Computed values

Calculations on Sr3SbAs2 (space group P-62m) with r2SCAN+rVV10 yield a density of 4.51 g/cm³, an energy above competing phases of 21 meV/atom and a cohesive energy of 3.69 eV/atom.

Calculations on ErTl2 (space group Cmmm) with DFT-r2SCAN yield a density of 12.26 g/cm³, an energy above competing phases of -1 meV/atom and a states at Fermi level of 0.46 per eV per atom.

With DFT-r2SCAN, we obtain for orthorhombic Pd$_{14}$Ru$_2$NTe$_{16}$ (space group No. 38) (spin-unpolarized) a volume of 21.4 Å³ per atom.

Calculations on trigonal FeGeAsO$_6$ (space group No. 163) with DFT-HSE06 yield a volume of 9.6 Å³ per atom.

With DFT-HSE06, we obtain for Ag2MgSiSe4 (space group Pc) a calculated least direct gap of 2.37 eV, a calculated band gap with spin-orbit coupling of 2.29 eV, a density of 4.77 g/cm³ and an energy above competing phases of -4 meV/atom.

Calculations on triclinic PtIn$_8$(PF$_6$)$_7$F$_6$ (space group No. 1) with DFT-r2SCAN yield a volume of 15.0 Å³ per atom.

With DFT-r2SCAN, we obtain for a dilute Br solute in Ti3MoC3 (space group Cmcm) a heat of solution of Br on C's site of 2.56 eV, a heat of solution of Br on C's site at saturation of 4.21 eV and a change of volume by one atom of Br on C's site of 12.3 Å³.

With r2SCAN+U, we obtain for Y7Cu16FeO32 (space group C2) an energy of formation of -1.81 eV per atom.

With r2SCAN+rVV10, we obtain for orthorhombic SrAu$_2$SiSe$_4$ (space group No. 20) a calculated band gap of 0.91 eV.

With an optimally tuned hybrid (PBE-based, with a spin-orbit correction), we obtain for monoclinic CoNbO$_4$ (space group No. 12) a calculated excess of the least direct gap over the band gap, by the optimally tuned hybrid of 0.00 eV.

Calculations on LuAP perovskite with DFT-HSE06 yield a least vertical distance from the electrons' band to the next, near its edge, in HSE06, up to 5 eV of 0.46 eV.

With DFT-r2SCAN, we obtain for orthorhombic Pt$_3$Cu$_3$Al$_2$ (space group No. 47) a volume of 13.4 Å³ per atom.

With DFT-r2SCAN, we obtain for monoclinic Ti$_6$O$_2$N$_3$ (space group No. 12) a density of 5.29 g/cm³, an energy above competing phases of 44 meV/atom, a cohesive energy of 6.48 eV/atom and a states at Fermi level of 0.50 per eV per atom.

Calculations on orthorhombic SrSbF$_5$ (space group No. 57) with DFT-r2SCAN yield an electronic permittivity by r2SCAN of 2.53.

Calculations on trigonal Mg$_3$Nb$_6$O$_{11}$ (space group No. 164) with DD-RSH-CAM with spin-orbit coupling yield a calculated band gap of 1.49 eV.

Calculations on monoclinic ZrMoO$_5$(100) (space group No. 15) with DFT-r2SCAN yield a surface energy of 0.49 J/m².

With DFT-r2SCAN, we obtain for the (101) surface of Li3Sr2Sn5 (space group Ibam) a surface energy of 0.54 J/m².

Calculations on monoclinic Ti$_3$Ta$_2$C$_4$(31$\bar{2}$) (space group No. 12) with PET-MAD, on structures that it relaxed and DFT didn't (remark: on (31−2), with the saddle 2.03 eV below the gas) yield a barrier to splitting gaseous CO by a learned potential, which relaxed the structures of 0.00 eV.

Calculations on orthorhombic Y$_2$Pd$_3$Ga$_4$ (space group No. 60) with DFT-r2SCAN yield a shear modulus of 34 GPa and a Young's modulus of 92 GPa.

With DFT-HSE06, we obtain for La24Al7RhO48 (space group Cm) a volume of 15.6 Å³ per atom.

Calculations on KBaBiWO6 (space group F-43m) with DFT-HSE06 yield a calculated least direct gap of 3.03 eV and a calculated band gap with spin-orbit coupling of 2.52 eV.

With DFT-r2SCAN, we obtain for tetragonal Ti$_2$Mo$_3$Si$_3$(321) (space group No. 87) a work function of 4.26 eV.

Calculations on monoclinic Zn$_2$As$_2$O$_7$ (zinc pyroarsenate) (space group No. 12) with DFT-r2SCAN yield a density of 4.99 g/cm³, an energy above competing phases of 10 meV/atom and a cohesive energy of 4.07 eV/atom.

Calculations on monoclinic ordered CdSnSb$_{0.5}$As$_{1.5}$ (space group No. 5) with derived from HSE06, and from the study of doping limits (r2SCAN+rVV10, against HSE06's band edges) yield a span between the two doping limits of 0.91 eV.